Within r2SCAN, Hf3Ti4As4 (space group Immm, orthorhombic) is found to have a mean Bader basin volume (Hf) of 16.6 Å³, a mean Bader basin volume (Ti) of 12.4 Å³ and a mean Bader basin volume (As) of 23.2 Å³.
Rb3BS3 (space group P21/c, monoclinic) was studied in r2SCAN+rVV10, where its mean Bader basin volume (Rb) equals 28.6 Å³, its mean Bader basin volume (B) equals 4.6 Å³ and its mean Bader basin volume (S) equals 36.9 Å³.
Sr4Zn2GaSi5 (space group P-6m2, hexagonal) was studied in r2SCAN, where its mean Bader basin volume (Sr) equals 19.8 Å³, its mean Bader basin volume (Zn) equals 21.0 Å³, its mean Bader basin volume (Ga) equals 24.3 Å³ and its mean Bader basin volume (Si) equals 27.6 Å³.
KLaP4O12 (space group P21) was studied in r2SCAN, where its mean Bader basin volume (K) equals 20.2 Å³, its mean Bader basin volume (La) equals 18.0 Å³, its mean Bader basin volume (P) equals 2.9 Å³ and its mean Bader basin volume (O) equals 16.8 Å³.
Within r2SCAN, Y2Cu2Zn (space group P4/mbm, tetragonal) is found to have a mean Bader basin volume (Y) of 16.4 Å³, a mean Bader basin volume (Cu) of 21.4 Å³ and a mean Bader basin volume (Zn) of 24.3 Å³.
Cs2PuTa3O12 (space group R-3m) was studied in r2SCAN+U, where its mean Bader basin volume (Cs) equals 37.6 Å³, its mean Bader basin volume (Pu) equals 12.9 Å³, its mean Bader basin volume (Ta) equals 9.0 Å³ and its mean Bader basin volume (O) equals 15.0 Å³.
Li5AmO6 (space group C2/m, monoclinic) was studied in r2SCAN, where its mean Bader basin volume (Li) equals 3.0 Å³, its mean Bader basin volume (Am) equals 12.5 Å³ and its mean Bader basin volume (O) equals 14.2 Å³.
AgPdF6 (space group P-1, triclinic) was studied in r2SCAN, where its mean Bader basin volume (Ag) equals 14.9 Å³, its mean Bader basin volume (Pd) equals 10.4 Å³ and its mean Bader basin volume (F) equals 13.5 Å³.
Within r2SCAN, CsP2IO8 (space group C2/m, monoclinic) is found to have a mean Bader basin volume (Cs) of 36.9 Å³, a mean Bader basin volume (P) of 3.0 Å³, a mean Bader basin volume (I) of 12.6 Å³ and a mean Bader basin volume (O) of 16.6 Å³.
Cr2CoB2 (space group Immm, orthorhombic) was studied in r2SCAN, where its mean Bader basin volume (Cr) equals 8.9 Å³, its mean Bader basin volume (Co) equals 10.3 Å³ and its mean Bader basin volume (B) equals 8.0 Å³.
Within r2SCAN+rVV10, iridium disulphide (space group P-1, triclinic) is found to have a mean Bader basin volume (Ir) of 15.0 Å³ and a mean Bader basin volume (S) of 19.1 Å³.
Within r2SCAN+U+rVV10, CuMoTeO6 (space group P-421m) is found to have a mean Bader basin volume (Cu) of 9.4 Å³, a mean Bader basin volume (Mo) of 10.0 Å³, a mean Bader basin volume (Te) of 15.1 Å³ and a mean Bader basin volume (O) of 13.5 Å³.
Within r2SCAN, Y2Sn3Sb (space group I41/amd, tetragonal) is found to have a mean Bader basin volume (Y) of 17.1 Å³, a mean Bader basin volume (Sn) of 31.3 Å³ and a mean Bader basin volume (Sb) of 32.0 Å³.
Ba2LaAl2Sb4 (space group C2/m, monoclinic) was studied in r2SCAN+rVV10, where its mean Bader basin volume (Ba) equals 30.4 Å³, its mean Bader basin volume (La) equals 24.1 Å³, its mean Bader basin volume (Al) equals 12.8 Å³ and its mean Bader basin volume (Sb) equals 46.5 Å³.
Within r2SCAN+rVV10, BaCaMgAs2 (space group Cmc21, orthorhombic) is found to have a mean Bader basin volume (Ba) of 29.6 Å³, a mean Bader basin volume (Ca) of 14.5 Å³, a mean Bader basin volume (Mg) of 7.2 Å³ and a mean Bader basin volume (As) of 44.2 Å³.
Within r2SCAN+rVV10, Sn6TeSe2S3 (space group C2/m, monoclinic) is found to have a mean Bader basin volume (Sn) of 23.9 Å³, a mean Bader basin volume (Te) of 36.5 Å³, a mean Bader basin volume (Se) of 30.7 Å³ and a mean Bader basin volume (S) of 26.6 Å³.
Cs2AgHgF6 (space group I4/mmm) was studied in r2SCAN, where its mean Bader basin volume (Cs) equals 33.3 Å³, its mean Bader basin volume (Ag) equals 15.2 Å³, its mean Bader basin volume (Hg) equals 17.9 Å³ and its mean Bader basin volume (F) equals 14.9 Å³.
RbTlS4 (space group P1, triclinic) was studied in r2SCAN+rVV10, where its mean Bader basin volume (Rb) equals 27.5 Å³, its mean Bader basin volume (Tl) equals 32.8 Å³ and its mean Bader basin volume (S) equals 27.6 Å³.
Sc4Bi2AsSe (space group P2/m) was studied in r2SCAN, where its mean Bader basin volume (Sc) equals 12.1 Å³, its mean Bader basin volume (Bi) equals 38.5 Å³, its mean Bader basin volume (As) equals 32.4 Å³ and its mean Bader basin volume (Se) equals 31.2 Å³.
Cu8O7 (space group I-4m2) was studied in r2SCAN+U, where its mean Bader basin volume (Cu) equals 11.5 Å³ and its mean Bader basin volume (O) equals 11.0 Å³.
SrPt2Bi2 (space group P4/nmm) was studied in r2SCAN+rVV10, where its mean Bader basin volume (Sr) equals 20.3 Å³, its mean Bader basin volume (Pt) equals 27.3 Å³ and its mean Bader basin volume (Bi) equals 25.8 Å³.
RbLi2Be2F7 (space group P21/c, monoclinic) was studied in r2SCAN, where its mean Bader basin volume (Rb) equals 26.3 Å³, its mean Bader basin volume (Li) equals 2.9 Å³, its mean Bader basin volume (Be) equals 1.3 Å³ and its mean Bader basin volume (F) equals 16.3 Å³.
Mg2Pt4Cu2B (space group I4/mmm, tetragonal) was studied in r2SCAN, where its mean Bader basin volume (Mg) equals 5.3 Å³, its mean Bader basin volume (Pt) equals 21.1 Å³, its mean Bader basin volume (Cu) equals 12.3 Å³ and its mean Bader basin volume (B) equals 5.7 Å³.
Within r2SCAN, ordered Rb0.5K0.5NO3 (space group C2/c, monoclinic) is found to have a mean Bader basin volume (Rb) of 26.0 Å³, a mean Bader basin volume (K) of 19.8 Å³, a mean Bader basin volume (N) of 6.1 Å³ and a mean Bader basin volume (O) of 17.0 Å³.
C5H14N2O7Se2V (space group P21) was studied in r2SCAN+rVV10, where its mean Bader basin volume (N) equals 10.6 Å³, its mean Bader basin volume (H) equals 5.1 Å³, its mean Bader basin volume (V) equals 8.2 Å³, its mean Bader basin volume (C) equals 8.1 Å³, its mean Bader basin volume (O) equals 16.7 Å³ and its mean Bader basin volume (Se) equals 15.3 Å³.
Within r2SCAN+rVV10, K3Sb2Cl9 (space group P-3m1, trigonal) is found to have a mean Bader basin volume (K) of 25.0 Å³, a mean Bader basin volume (Sb) of 17.8 Å³ and a mean Bader basin volume (Cl) of 34.4 Å³.
Within r2SCAN, La4SnCBi (space group Cmcm) is found to have a mean Bader basin volume (La) of 25.8 Å³, a mean Bader basin volume (Sn) of 50.8 Å³, a mean Bader basin volume (C) of 18.0 Å³ and a mean Bader basin volume (Bi) of 50.6 Å³.
Within r2SCAN, PtCuAg (space group P3m1, trigonal) is found to have a mean Bader basin volume (Pt) of 17.0 Å³, a mean Bader basin volume (Cu) of 11.8 Å³ and a mean Bader basin volume (Ag) of 15.3 Å³.
Within r2SCAN+U, iron(II) orthosilicate (space group Pnma, orthorhombic) is found to have a mean Bader basin volume (Fe) of 10.1 Å³, a mean Bader basin volume (Si) of 2.8 Å³ and a mean Bader basin volume (O) of 13.6 Å³.
CaIn3Sn (space group Cmcm, orthorhombic) was studied in r2SCAN, where its mean Bader basin volume (Ca) equals 15.8 Å³, its mean Bader basin volume (In) equals 28.0 Å³ and its mean Bader basin volume (Sn) equals 36.1 Å³.
InSiSe3 (space group P-31m, trigonal) was studied in r2SCAN+rVV10, where its mean Bader basin volume (In) equals 17.2 Å³, its mean Bader basin volume (Si) equals 10.4 Å³ and its mean Bader basin volume (Se) equals 32.4 Å³.
RbHoS2 (space group R-3m, rhombohedral) was studied in r2SCAN+rVV10, where its mean Bader basin volume (Rb) equals 26.9 Å³, its mean Bader basin volume (Ho) equals 15.3 Å³ and its mean Bader basin volume (S) equals 32.0 Å³.